First-principles data

* SrNiCu2 (space group R3m): PET-OMat-S (machine-learned potential) (remark: without LO-TO splitting) ω_max(Γ) 247 cm⁻¹